DFT results

rev-vdW-DF2 run on Ge2SbGaTe5 (P3m1), +2.4% biaxial strain in the (0001) plane, other dimensions held finished: mean nearest-neighbor separation = 2.961 Å, distance from antimony to the closest atom in its first coordination shell = 3.028 Å, longest Sb–neighbour distance in the first coordination sphere = 3.217 Å
Stillinger-Weber (force field) run on ordered CdSe0.5Te0.5 (R3m), (0001)-plane biaxial strain: +3% finished: lowest ω_opt(Γ) (< 0 if imaginary) = 61.84 1/cm
PET-OMat-S (machine-learned potential) run on Mg2 P2 Zn1 (I4/mmm) (remark: doubtful: the cell is unstable against strain in DFT) finished: c11 = 90.67 GPa, c12 = 41.35 GPa, c13 = 14.67 GPa, c33 = 150.6 GPa, c44 = -11.55 GPa
PET-OMat-S (machine-learned potential) run on ordered Hf0.25Zr0.5Ti0.25O2 (C222), (001)-plane biaxial strain: -1% finished: atomic volume = 13.6 Å³ per atom